Relaxed structures from a DFT study of an ordered monolayer of the thiol C8H18S (R-SH → RS* + ½ H2, R = octyl) on bare CoSi2(111), ending in a Si-Co-Si trilayer

They can include metastable forms, forms that only their symmetry keeps from distorting, and reference structures, such as a clean host or a free molecule. Many lattices were held, and may come from another functional. Learned potentials proposed many of the starting structures, and made any amorphous part.

A slab (16 C, 9 Co, 34 H, 2 S and 18 Si atoms), relaxed in rev-vdW-DF2 with the first 9 atoms held:
79
Lattice="-5.6293 3.2501 0 0 -6.5001 0 0 0 36" pbc="T T F"
Si -1.876 -3.25 1
Si -3.753 0 1
Si 0 0 1
Co 0 -4.333 1.766
Co -1.877 -1.083 1.766
Co -3.753 2.167 1.766
Si -3.753 -2.167 2.532
Si 0 -2.167 2.532
Si -1.877 1.083 2.532
Si -3.749 -4.333 4.042
Si -0.015 -4.349 4.045
Si -1.874 -1.108 4.041
Co -3.766 -2.16 4.91
Co -5.61 1.08 4.888
Co -1.891 1.052 4.893
Si -1.872 -3.258 5.647
Si -3.755 -0.005 5.729
Si -0.002 -0.009 5.704
Si -3.781 -2.144 7.202
Si -1.864 1.03 7.178
Si -5.574 1.072 7.172
Co -1.874 -3.257 7.941
Co -0.03 -0.009 8.09
Co -3.772 0.01 8.199
Si -3.693 -4.3 8.609
Si -0.087 -4.291 8.624
Si -1.871 -1.174 8.637
S -4.892 -3.444 10.254
S -2.784 -0.003 10.308
H -5.007 0.838 11.232
H -0.942 -1.582 11.341
C -5.488 1.796 11.464
H -2.998 -2.075 11.558
H -4.501 -1.139 11.619
C -3.405 -1.06 11.69
C -5.117 2.348 12.842
H -4.02 -4.017 12.888
H -5.534 -3.131 12.935
C -2.97 -0.434 13.005
H -1.878 -0.32 13.022
H -3.362 0.591 13.077
H -1.041 -1.88 14.002
H -5.161 0.497 13.984
C -5.58 1.512 14.039
H -3.008 -2.276 14.153
H -4.526 -1.394 14.176
C -3.429 -1.254 14.212
C -5.187 2.166 15.366
H -4.089 2.309 15.391
H -5.606 3.191 15.401
C -3.038 -0.61 15.539
H -1.948 -0.469 15.57
H -3.453 0.408 15.584
H -1.091 -1.996 16.596
C 0 -1.854 16.613
H -5.213 0.378 16.592
H -3.07 -2.428 16.714
H -4.59 -1.549 16.718
C -3.493 -1.405 16.76
H -0.015 -0.137 17.926
C -5.223 2.089 17.913
H -4.125 2.231 17.923
C -3.117 -0.758 18.092
H -2.028 -0.613 18.137
H -3.539 0.257 18.14
H -3.162 -2.599 19.209
H -1.112 -2.04 19.177
C -0.022 -1.899 19.183
H -4.683 -1.726 19.212
H -5.237 0.332 19.174
C -3.59 -1.583 19.29
H -0.041 -0.173 20.522
C -5.232 2.067 20.466
H -4.137 2.185 20.52
C -3.252 -0.999 20.659
H -2.169 -0.877 20.792
H -3.711 -0.012 20.802
H -5.553 1.513 21.362
H -3.614 -1.653 21.469

A slab (16 C, 9 Co, 34 H, 2 S and 18 Si atoms), relaxed in rev-vdW-DF2 with the first 9 atoms held:
79
Lattice="-5.6293 3.2501 0 0 -6.5001 0 0 0 36" pbc="T T F"
Si -1.876 -3.25 1
Si -3.753 0 1
Si 0 0 1
Co 0 -4.333 1.766
Co -1.877 -1.083 1.766
Co -3.753 2.167 1.766
Si -3.753 -2.167 2.532
Si 0 -2.167 2.532
Si -1.877 1.083 2.532
Si -0.011 -4.355 4.042
Si -1.879 -1.086 4.043
Si -3.776 2.168 4.041
Co -3.743 -2.161 4.915
Co -0.006 -2.199 4.889
Co -1.908 1.093 4.889
Si -0.015 -0.008 5.621
Si -1.882 -3.256 5.717
Si -3.76 -0.003 5.719
Si -0.02 -2.223 7.175
Si -3.713 -2.143 7.207
Si -1.934 1.092 7.175
Co -5.626 -3.248 7.892
Co -1.846 -3.242 8.165
Co -3.731 0.019 8.173
Si -0.019 -4.414 8.625
Si -1.767 -1.021 8.608
Si -3.831 2.189 8.62
S -2.69 -3.411 10.293
S -4.308 -0.615 10.309
H -0.483 -2.611 11.395
H -2.517 0.913 11.406
H -4.592 1.537 11.441
H -0.978 -4.719 11.457
C -2.065 -4.598 11.567
C -5.031 0.536 11.564
C -2.478 -3.919 12.879
H -3.574 -3.77 12.867
H -2.066 -2.892 12.88
H -5.081 -1.156 12.903
H -3.568 -0.285 12.915
C -4.663 -0.132 12.896
H -0.989 -4.758 14.213
C -2.079 -4.616 14.178
H -0.552 -2.509 14.173
C -5.091 0.599 14.167
H -2.502 0.869 14.212
H -4.671 1.616 14.176
C -2.539 -3.821 15.408
H -3.634 -3.672 15.365
H -2.119 -2.798 15.365
H -5.081 -1.17 15.432
H -3.565 -0.294 15.432
C -4.661 -0.146 15.439
C -2.164 -4.471 16.739
H -0.535 -2.534 16.728
C -5.074 0.569 16.726
H -4.656 1.587 16.728
H -1.074 -4.617 16.782
H -2.584 1.013 16.782
H -3.718 -3.53 17.929
H -2.2 -2.654 17.927
C -2.621 -3.678 17.965
H -5.079 -1.174 18.024
H -3.561 -0.298 18.024
C -4.658 -0.15 18.012
H -0.55 -2.502 19.25
H -4.673 1.617 19.249
H -1.146 -4.491 19.315
C -2.235 -4.345 19.287
C -5.091 0.601 19.273
H -2.653 1.139 19.315
C -2.686 -3.563 20.52
H -3.781 -3.435 20.537
H -2.246 -2.552 20.539
H -5.13 -1.101 20.646
H -3.597 -0.214 20.647
C -4.69 -0.092 20.575
H -2.395 -4.071 21.452
H -5.021 0.479 21.456

A slab (16 C, 9 Co, 34 H, 2 S and 18 Si atoms), relaxed in rev-vdW-DF2 with the first 9 atoms held:
79
Lattice="-5.6293 3.2501 0 0 -6.5001 0 0 0 36" pbc="T T F"
Si -1.876 -3.25 1
Si -3.753 0 1
Si 0 0 1
Co 0 -4.333 1.766
Co -1.877 -1.083 1.766
Co -3.753 2.167 1.766
Si -3.753 -2.167 2.532
Si 0 -2.167 2.532
Si -1.877 1.083 2.532
Si -0.011 -4.356 4.043
Si -1.882 -1.085 4.043
Si -3.779 2.163 4.043
Co -3.745 -2.166 4.906
Co -0.012 -2.197 4.89
Co -1.906 1.09 4.89
Si -0.014 -0.008 5.645
Si -1.882 -3.259 5.72
Si -3.765 -0.005 5.715
Si -3.714 -2.165 7.195
Si -0.017 -2.211 7.176
Si -1.943 1.087 7.175
Co -0.006 0 7.936
Co -3.737 0.016 8.144
Co -1.868 -3.249 8.176
Si -0.036 -4.398 8.581
Si -1.788 -1.049 8.621
Si -3.856 2.208 8.703
S -4.221 -0.861 10.222
S -2.215 -4.092 10.286
H -2.756 -2.011 11.401
H -4.923 1.139 11.471
C -2.154 -2.883 11.674
H -1.108 -2.557 11.729
C -4.316 0.242 11.683
H -3.275 0.582 11.798
H -0.206 -4.01 12.877
H -3.722 -3.668 12.93
H -4.275 -1.534 12.902
C -4.758 -0.545 12.917
C -2.627 -3.518 12.974
H -2.187 -4.527 13.082
H -2.702 -1.688 14.146
C -2.261 -2.694 14.21
H -1.173 -2.526 14.227
C -4.394 0.177 14.217
H -3.299 0.334 14.247
H -4.83 1.195 14.216
H -2.278 -4.399 15.537
H -0.285 -3.959 15.484
H -3.794 -3.515 15.5
C -2.695 -3.374 15.507
H -4.397 -1.571 15.492
C -4.825 -0.557 15.489
H -4.835 1.209 16.739
C -2.283 -2.627 16.773
H -1.192 -2.482 16.776
H -2.703 -1.61 16.761
C -4.411 0.186 16.76
H -3.313 0.335 16.752
H -2.288 -4.371 18.047
H -3.808 -3.49 18.038
C -2.71 -3.348 18.049
H -0.273 -3.897 18.092
H -4.386 -1.51 18.107
C -4.812 -0.497 18.069
H -3.276 0.463 19.238
H -4.806 1.321 19.224
C -2.301 -2.633 19.335
H -1.211 -2.496 19.343
H -2.713 -1.613 19.332
C -4.369 0.308 19.294
H -2.311 -4.38 20.646
H -3.837 -3.478 20.64
C -2.741 -3.366 20.601
C -4.722 -0.304 20.648
H -0.171 -3.743 20.741
H -4.211 -1.261 20.809
H -2.426 -2.83 21.51
H -4.432 0.368 21.472

A slab (16 C, 12 Co, 34 H, 2 S and 24 Si atoms), relaxed in rev-vdW-DF2 with the first 12 atoms held:
88
Lattice="-7.5057 0 0 0 -6.5001 0 0 0 36" pbc="T T F"
Si -5.629 -3.25 1
Si -1.876 -3.25 1
Si -3.753 0 1
Si 0 0 1
Co -3.753 -4.333 1.766
Co 0 -4.333 1.766
Co -5.629 -1.083 1.766
Co -1.877 -1.083 1.766
Si -5.629 -5.417 2.532
Si -1.877 -5.417 2.532
Si -3.753 -2.167 2.532
Si 0 -2.167 2.532
Si -0.003 -4.347 4.049
Si -5.636 -1.088 4.028
Si -1.882 -1.09 4.03
Si -3.752 -4.348 4.053
Co -5.632 -5.442 4.907
Co -1.873 -5.445 4.919
Co -0.004 -2.153 4.867
Co -3.76 -2.149 4.872
Si -5.635 -3.261 5.672
Si -1.882 -3.256 5.669
Si -3.754 -6.495 5.758
Si -7.499 -0.004 5.761
Si -0.008 -2.171 7.146
Si -5.632 -5.456 7.22
Si -1.866 -5.455 7.231
Si -3.783 -2.159 7.155
Co -5.635 -3.275 7.979
Co -1.88 -3.257 7.97
Co -3.735 -6.486 8.166
Co -7.448 -0.029 8.189
Si -3.733 -4.254 8.642
Si -0.003 -4.269 8.636
Si -1.888 -1.164 8.637
Si -5.614 -1.188 8.712
S -0.793 -0.27 10.329
S -4.273 -0.506 10.371
H -5.836 -5.16 10.627
H -0.545 -2.635 10.827
C -5.181 -5.716 11.319
H -3.88 -3.98 11.449
C -0.286 -1.711 11.374
H -6.697 -1.685 11.509
H -5.819 -6.29 12.01
C -4.304 -4.754 12.118
H -2.126 -1.585 12.487
H -3.449 -5.284 12.578
H -6.13 -3.778 12.743
C -1.041 -1.594 12.698
H -0.691 -5.966 12.829
C -5.18 -4.116 13.205
H -0.846 -2.507 13.295
H -4.447 -2.078 13.291
C -0.657 -0.347 13.499
H -7.111 -0.434 13.836
H -5.468 -4.905 13.928
C -4.567 -2.944 13.973
H -3.549 -3.205 14.322
H -2.612 -0.046 14.367
H -1.291 -4.428 14.633
C -1.556 -0.067 14.699
H -6.492 -2.455 14.826
C -5.444 -2.562 15.169
H -5.043 -0.433 15.206
C -1.212 -5.243 15.38
H -1.484 -0.894 15.431
H -0.152 -5.255 15.701
H -5.454 -3.408 15.885
C -5.031 -1.291 15.909
H -3.161 -4.909 16.254
H -3.986 -1.38 16.259
H -1.834 -2.779 16.444
C -2.102 -4.912 16.577
H -6.991 -0.917 16.739
C -5.947 -0.988 17.097
H -5.603 -5.335 17.174
C -1.763 -3.567 17.218
H -2.018 -5.716 17.335
H -0.707 -3.573 17.548
C -5.57 -6.21 17.845
H -5.926 -1.845 17.796
H -3.73 -3.185 18.083
H -4.548 -6.274 18.253
C -2.672 -3.212 18.394
H -6.256 -6.013 18.684
H -2.422 -2.226 18.818
H -2.584 -3.956 19.203

A slab (16 C, 12 Co, 34 H, 2 S and 24 Si atoms), relaxed in rev-vdW-DF2 with the first 12 atoms held:
88
Lattice="3.7529 6.5001 0 -3.7529 6.5001 0 0 0 36" pbc="T T F"
Si 0 0 1
Si -1.876 3.25 1
Si 1.877 3.25 1
Si 0 6.5 1
Co 0 2.167 1.766
Co -1.877 5.417 1.766
Co 1.876 5.417 1.766
Co 0 8.667 1.766
Si 0 4.333 2.532
Si -1.877 7.583 2.532
Si 1.876 7.583 2.532
Si 0 10.834 2.532
Si -0.003 2.159 4.037
Si -0.003 8.659 4.037
Si -1.879 5.397 4.058
Si 1.875 5.398 4.055
Co 0.001 4.308 4.91
Co -1.878 7.595 4.87
Co 1.874 7.596 4.87
Co -0.002 10.807 4.911
Si -1.873 3.251 5.748
Si -0.003 6.496 5.669
Si 3.749 6.496 5.669
Si -1.874 9.75 5.748
Si 0.006 4.285 7.224
Si -1.894 7.567 7.151
Si 1.861 7.565 7.152
Si -0.006 10.785 7.222
Co -0.002 6.477 7.987
Co -0.005 12.976 7.986
Co -1.849 3.232 8.151
Co -1.851 9.724 8.16
Si -1.871 5.472 8.63
Si 0.004 8.588 8.648
Si -0.005 2.089 8.654
Si 1.882 5.476 8.662
S 1.137 2.89 10.392
S 1.095 9.485 10.361
H -1.193 7.427 10.642
H 2.566 7.581 10.785
H -2.865 7.099 11.101
C -2.048 7.832 11.21
H 0.903 7.276 11.306
C 1.709 8.029 11.314
H -0.832 2.647 12.713
C -1.682 8.023 12.675
C 2.077 8.435 12.735
H -0.494 6.205 12.75
H -0.828 8.717 12.767
H -2.192 5.969 13.137
H 3.291 6.68 13.117
H -2.519 8.486 13.226
H 1.233 8.973 13.207
C -1.342 6.661 13.297
H 1.59 6.48 13.52
C 2.427 7.201 13.571
C -1.024 6.718 14.79
H 0.093 4.862 14.897
H -0.143 7.364 14.962
C 2.723 7.516 15.035
H -0.161 1.699 15.106
H -1.641 4.68 15.164
H -1.861 7.204 15.325
C -0.777 5.335 15.395
H 1.871 8.076 15.467
H 0.092 12.213 15.462
H 2.114 5.578 15.762
C 2.976 6.262 15.871
C -0.559 5.356 16.908
H 0.533 3.497 17.07
H -1.217 3.32 17.197
H 0.316 5.986 17.153
H -1.425 5.847 17.39
C 3.204 6.55 17.354
H 0.344 0.694 17.475
C -0.371 3.962 17.508
H 2.354 7.143 17.746
H 0.458 11.191 17.815
H 2.469 4.653 18.075
C -0.389 11.788 18.201
C -0.271 3.963 19.033
H -0.1 2.95 19.429
H 0.558 4.602 19.38
H -1.197 4.349 19.488
C -0.178 12.095 19.682
H -3.022 6.2 19.836
H 2.726 6.168 20.09
H -0.075 11.178 20.282

A slab (16 C, 12 Co, 34 H, 2 S and 24 Si atoms), relaxed in rev-vdW-DF2 with the first 12 atoms held:
88
Lattice="-7.5057 0 0 0 -6.5001 0 0 0 36" pbc="T T F"
Si -5.629 -3.25 1
Si -1.876 -3.25 1
Si -3.753 0 1
Si 0 0 1
Co -3.753 -4.333 1.766
Co 0 -4.333 1.766
Co -5.629 -1.083 1.766
Co -1.877 -1.083 1.766
Si -5.629 -5.417 2.532
Si -1.877 -5.417 2.532
Si -3.753 -2.167 2.532
Si 0 -2.167 2.532
Si -3.761 -4.318 4.046
Si -5.635 -1.1 4.038
Si -1.879 -1.092 4.04
Si -7.503 -4.375 4.058
Co -5.609 -5.449 4.901
Co -1.904 -5.428 4.889
Co 0 -2.201 4.853
Co -3.76 -2.13 4.893
Si -5.629 -3.265 5.647
Si -1.897 -3.259 5.634
Si -0.011 -0.016 5.623
Si -3.747 -6.498 5.775
Si -0.035 -2.219 7.145
Si -5.596 -5.458 7.222
Si -1.895 -5.44 7.216
Si -3.779 -2.123 7.191
Co -5.65 -3.262 7.936
Co -1.915 -3.26 7.913
Co -7.496 -0.016 7.902
Co -3.717 -0.013 8.243
Si -3.792 -4.274 8.606
Si -1.778 -1.124 8.643
Si -0.001 -4.369 8.698
Si -5.749 -1.158 8.692
S -4.534 -0.302 10.348
H -3.743 -2.593 10.527
S -0.662 -4.049 10.76
H -0.185 -6.412 10.947
C -3.928 -1.782 11.254
C -0.222 -5.588 11.678
H -2.958 -1.506 11.702
H -5.935 -2.357 11.784
H -6.717 -5.458 12.1
H -2.254 -5.935 12.316
H -4.51 -4.304 12.342
C -4.965 -2.188 12.29
C -1.245 -5.876 12.769
H -0.899 -1.519 12.799
H -5.121 -1.357 13.005
C -4.572 -3.455 13.052
H -1.282 -5.034 13.487
H -3.558 -3.341 13.484
C -0.922 -0.673 13.516
H -6.59 -3.83 13.736
H -7.406 -0.61 13.937
H -5.259 -5.91 14.233
C -5.571 -3.77 14.166
H -2.937 -1.041 14.225
C -1.913 -0.973 14.641
H -1.572 -3.11 14.707
C -5.261 -5.052 14.934
H -5.598 -2.919 14.875
H -4.234 -4.999 15.344
H -1.934 -0.12 15.348
C -1.587 -2.253 15.41
H -7.278 -5.356 15.659
H -0.562 -2.184 15.82
C -6.249 -5.321 16.069
H -3.592 -2.642 16.131
H -5.997 -0.965 16.132
C -2.569 -2.545 16.545
H -2.185 -4.669 16.654
H -6.239 -4.465 16.772
C -5.968 -0.112 16.837
H -2.604 -1.676 17.231
H -4.935 -0.084 17.233
C -2.223 -3.802 17.342
H -0.485 -0.378 17.611
H -1.203 -3.7 17.757
C -6.952 -0.353 17.981
H -4.235 -4.216 18.075
C -3.214 -4.083 18.47
H -6.755 -1.306 18.496
H -6.888 -6.047 18.731
H -2.949 -4.993 19.029
H -3.244 -3.245 19.186

A slab (16 C, 15 Co, 34 H, 2 S and 30 Si atoms), relaxed in rev-vdW-DF2 with the first 15 atoms held:
97
Lattice="-9.3821 3.2501 0 0 -6.5001 0 0 0 36" pbc="T T F"
Si -5.629 -3.25 1
Si -1.876 -3.25 1
Si -7.506 0 1
Si -3.753 0 1
Si 0 0 1
Co -3.753 -4.333 1.766
Co 0 -4.333 1.766
Co -5.629 -1.083 1.766
Co -1.877 -1.083 1.766
Co -7.506 2.167 1.766
Si -1.877 -5.417 2.532
Si -7.506 -2.167 2.532
Si -3.753 -2.167 2.532
Si 0 -2.167 2.532
Si -5.629 1.083 2.532
Si -0.024 -4.351 4.047
Si -3.765 -4.324 4.047
Si -5.608 -1.08 4.034
Si -1.857 -1.094 4.044
Si -7.485 2.173 4.058
Co -1.916 -5.429 4.893
Co -7.497 -2.142 4.865
Co -3.734 -2.14 4.887
Co -9.359 1.067 4.884
Co -5.622 1.067 4.926
Si -0.009 -6.495 5.632
Si -1.871 -3.253 5.697
Si -5.615 -3.236 5.662
Si -7.495 0.006 5.739
Si -3.761 0.005 5.774
Si -1.902 -5.442 7.203
Si -7.519 -2.109 7.152
Si -3.718 -2.136 7.186
Si -9.317 1.049 7.183
Si -5.642 1.067 7.238
Co -9.366 3.229 7.923
Co -5.631 -3.252 7.953
Co -1.851 -3.239 8.02
Co -7.505 -0.013 8.224
Co -3.792 0.008 8.252
Si -0.054 -4.415 8.645
Si -3.757 -4.242 8.643
Si -5.644 -1.183 8.634
Si -1.767 -1.105 8.717
Si -7.514 2.309 8.728
S -2.978 -0.211 10.39
S -7.273 0.829 10.364
H -3.389 -2.58 10.609
H -0.304 -2.371 10.631
H -5.633 -1.582 11.22
C -3.472 -1.728 11.309
H -8.761 -1.438 11.279
C -8.84 0.722 11.322
H -1.693 -4.079 11.923
H -4.938 -3.884 11.912
C -4.838 -1.728 11.977
C -8.927 -0.631 12.022
H -8.814 1.557 12.044
H -2.675 -1.843 12.063
C -0.901 -4.106 12.695
H -7.197 -3.148 12.684
C -5.032 -3.081 12.671
H -4.927 -0.895 12.698
H -0.781 0.24 12.73
H -8.111 -0.719 12.762
C -0.976 -5.436 13.446
H -1.111 -3.275 13.398
C -6.362 -3.248 13.405
H -4.204 -3.239 13.388
H -3.127 0.855 13.36
H -6.333 1.093 13.373
C -2.327 -5.664 14.126
H -6.487 -2.431 14.144
C -6.446 1.903 14.122
H -0.169 -5.482 14.203
H -2.208 -1.324 14.24
H -8.608 1.744 14.246
H -2.536 -4.817 14.809
H -5.58 1.807 14.805
H -4.56 -0.633 14.869
H -7.581 -0.475 14.927
C -2.404 -0.47 14.919
C -7.732 1.681 14.92
C -3.748 -0.681 15.618
H -0.543 -3.157 15.71
H -3.677 -2.861 15.698
H -1.591 -0.492 15.671
C -7.757 0.339 15.656
H -7.858 2.503 15.652
H -3.929 0.159 16.314
C -3.832 -2.005 16.377
C -9.066 0.081 16.401
H -6.908 0.298 16.364
H -4.815 -2.136 16.858
H -9.059 -0.897 16.909
H -3.062 -2.064 17.164
H -9.247 0.854 17.166

A slab (16 C, 15 Co, 34 H, 2 S and 30 Si atoms), relaxed in rev-vdW-DF2 with the first 15 atoms held:
97
Lattice="-9.3821 3.2501 0 0 -6.5001 0 0 0 36" pbc="T T F"
Si -5.629 -3.25 1
Si -1.876 -3.25 1
Si -7.506 0 1
Si -3.753 0 1
Si 0 0 1
Co -3.753 -4.333 1.766
Co 0 -4.333 1.766
Co -5.629 -1.083 1.766
Co -1.877 -1.083 1.766
Co -7.506 2.167 1.766
Si -1.877 -5.417 2.532
Si -7.506 -2.167 2.532
Si -3.753 -2.167 2.532
Si 0 -2.167 2.532
Si -5.629 1.083 2.532
Si -0.017 -4.374 4.047
Si -5.627 -1.087 4.031
Si -1.854 -1.125 4.047
Si -3.766 -4.337 4.054
Si -7.487 2.163 4.054
Co -1.9 -5.46 4.879
Co -7.501 -2.149 4.879
Co -3.752 -2.15 4.88
Co -9.356 1.041 4.877
Co -5.626 1.062 4.938
Si -1.876 -3.273 5.652
Si -5.629 -3.238 5.689
Si -9.38 3.227 5.653
Si -7.493 -0.009 5.756
Si -3.763 -0.009 5.759
Si -1.917 -5.498 7.181
Si -7.535 -2.152 7.178
Si -3.716 -2.153 7.18
Si -9.335 1.006 7.178
Si -5.625 1.067 7.25
Co -1.873 -3.307 7.948
Co -5.626 -3.239 7.994
Co 0.001 -0.053 7.951
Co -7.504 -0.001 8.236
Co -3.747 -0.006 8.247
Si -5.631 -1.126 8.599
Si -0.115 -4.452 8.723
Si -3.759 -4.258 8.666
Si -1.756 -1.206 8.725
Si -7.499 2.25 8.669
S -8.355 -0.268 10.382
S -2.899 -0.299 10.395
H -4.177 -2.348 10.482
H -7.055 -2.309 10.562
C -7.567 -1.661 11.292
C -3.732 -1.696 11.25
H -9.309 -2.916 11.47
H -1.997 -2.936 11.583
H -4.56 -1.229 11.812
H -4.103 -4.265 11.93
H -6.795 -1.183 11.923
C -8.534 -2.483 12.129
H -7.214 2.301 12.088
C -2.842 -2.523 12.166
C -3.679 -3.662 12.759
C -7.768 -3.603 12.842
H -9.052 -1.844 12.869
H -2.414 -1.899 12.972
H -9.368 1.453 12.982
H -2.089 -5.073 13.151
H -4.547 -3.231 13.297
H -7 -3.155 13.504
H -4.274 0.248 13.545
C -2.911 -4.581 13.706
C -8.66 1.966 13.661
H -7.251 0.327 13.753
C -3.806 0.857 14.344
H -9.273 2.567 14.36
H -2.437 -3.977 14.503
C -7.866 0.927 14.453
H -0.102 -3.747 14.63
H -2.208 -0.526 14.81
H -4.643 1.356 14.87
H -4.382 -1.764 15.08
H -7.146 1.445 15.117
H -7.346 -1.655 15.319
C -3.073 -0.061 15.321
C -8.742 -0.006 15.288
C -3.961 -1.16 15.907
C -7.95 -1.075 16.042
H -9.327 0.595 16.012
H -2.651 0.546 16.145
H -0.173 -5.794 16.198
H -2.363 -2.563 16.396
H -4.826 -0.694 16.414
H -7.224 -0.58 16.714
C -3.222 -2.073 16.885
C -8.836 -2.022 16.85
H -3.879 -2.864 17.279
H -8.242 -2.788 17.374
H -0.036 -4.723 17.609
H -2.831 -1.501 17.743

A slab (16 C, 15 Co, 34 H, 2 S and 30 Si atoms), relaxed in rev-vdW-DF2 with the first 15 atoms held:
97
Lattice="-9.3821 3.2501 0 0 -6.5001 0 0 0 36" pbc="T T F"
Si -5.629 -3.25 1
Si -1.876 -3.25 1
Si -7.506 0 1
Si -3.753 0 1
Si 0 0 1
Co -3.753 -4.333 1.766
Co 0 -4.333 1.766
Co -5.629 -1.083 1.766
Co -1.877 -1.083 1.766
Co -7.506 2.167 1.766
Si -1.877 -5.417 2.532
Si -7.506 -2.167 2.532
Si -3.753 -2.167 2.532
Si 0 -2.167 2.532
Si -5.629 1.083 2.532
Si -3.763 -4.344 4.043
Si -9.369 -1.096 4.043
Si -5.621 -1.076 4.047
Si -1.874 -1.102 4.046
Si -7.507 2.173 4.047
Co -1.876 -5.425 4.852
Co -7.484 -2.158 4.908
Co -3.76 -2.179 4.892
Co -9.37 1.067 4.889
Co -5.649 1.091 4.911
Si -1.877 -3.261 5.701
Si -3.755 0 5.687
Si 0 -0.002 5.682
Si -5.625 -3.246 5.755
Si -7.509 0.003 5.758
Si -1.875 -5.429 7.146
Si -3.746 -2.185 7.195
Si -7.483 -2.135 7.209
Si -9.38 1.06 7.191
Si -5.648 1.118 7.212
Co -1.872 -3.238 8.031
Co -3.75 0 7.998
Co -9.381 3.236 7.989
Co -5.62 -3.288 8.152
Co -7.512 -0.046 8.16
Si -3.671 -4.389 8.681
Si -0.082 -4.407 8.668
Si -1.883 -1.062 8.706
Si -5.549 -1.046 8.677
Si -7.575 2.196 8.674
S -5.918 -2.484 10.303
S -7.305 0.77 10.335
H -0.329 -2.33 10.617
H -3.763 -1.824 11.211
H -4.021 -3.593 11.305
C -8.864 0.763 11.307
H -8.866 -1.398 11.381
C -4.493 -2.61 11.47
H -1.772 -3.881 11.949
H -8.805 1.632 11.984
C -9.006 -0.546 12.075
H -6.903 -3.502 12.559
C -0.996 -3.911 12.739
H -8.203 -0.627 12.833
H -0.985 -6.067 12.901
C -5.028 -2.494 12.898
H -5.491 -1.5 13.044
H -5.579 1.918 12.995
C -6.033 -3.599 13.235
H -1.172 -3.031 13.389
H -3.306 -5.337 13.46
C -1.149 -5.191 13.56
H -4.162 -2.546 13.586
C -2.515 -5.31 14.236
H -8.443 1.995 14.196
H -0.354 -5.227 14.332
H -2.451 -0.952 14.538
H -7.171 0.824 14.571
C -6.535 -3.616 14.678
H -2.704 -4.399 14.839
H -6.96 -2.626 14.939
C -7.595 1.8 14.882
H -4.797 -0.213 15.034
C -2.645 -0.039 15.136
H -5.691 -3.784 15.372
H -0.621 -2.482 15.721
C -4.011 -0.16 15.812
H -1.854 -0.009 15.911
H -8.734 -0.392 16.13
H -3.892 -2.306 16.19
C -8.134 1.676 16.305
C -9.184 0.571 16.438
H -4.214 0.763 16.388
H -8.576 2.643 16.619
C -4.113 -1.373 16.737
H -7.298 1.479 17.005
H -5.12 -1.472 17.172
H -3.392 -1.299 17.567
C -0.376 -2.807 17.848
H -1.143 -3.596 17.903
H -0.845 -1.863 18.17
H -8.97 0.199 18.578
